formula	case	functional	remark	initial-state O 1s core-level shift (CLS) from the mean O binding energy in the defect-free film [eV]	defect-induced initial-state shift in the O 1s binding energy of the same atom [eV]
InGaZnO₄ (amorphous)	O atom (bonded to 1 In, 1 Ga and 1 Zn; 3.90 Å from the defect) at interstitial H (charge +1; as a hydroxyl; nearest metals Zn at 2.5 Å, Ga at 2.5 Å, In at 2.6 Å, Zn at 2.6 Å and In at 2.9 Å)	DFT (r2SCAN)	not checked against measurements; a learned potential made the glass; includes a lasting rearrangement of the glass; without the cell's charged background, about 0.2 eV higher per unit of positive charge; with the core hole its sign may differ	0.04	0.24
amorphous 5:1:6 indium-gallium-zinc oxide	O atom (bonded to 1 In and 3 Zn; 2.70 Å from the defect) at interstitial H (charge -1; as a hydroxyl; nearest metals Zn at 2.4 Å, Zn at 2.5 Å, In at 2.6 Å, In at 2.6 Å and In at 3.1 Å)	DFT (r2SCAN)	not checked against measurements; a learned potential made the glass; it may ionize in a larger cell; metals trap two of the electrons, and in HSE06 such forms are almost never as stable as charge +1; includes a lasting rearrangement of the glass; without the cell's charged background, about 0.2 eV higher per unit of positive charge; with the core hole its sign may differ	-0.31	-0.29
amorphous 2:1:1 indium-gallium-zinc oxide	O atom (neighbours Ga at 1.90 Å (which has 5 O), In at 2.05 Å (4 O), In at 2.20 Å (5 O), In at 2.38 Å (7 O); 2.59 Å from the defect) at an O vacancy holding one H (charge +1; as H on metal; the missing O was bonded to 3 In and 1 Zn; nearest metals Zn at 1.9 Å, In at 2.2 Å, In at 2.4 Å, In at 2.6 Å and In at 3.5 Å)	DFT (r2SCAN)	not checked against measurements; a learned potential made the glass; without the cell's charged background, about 0.2 eV higher per unit of positive charge; with the core hole its sign may differ	0.12	0.31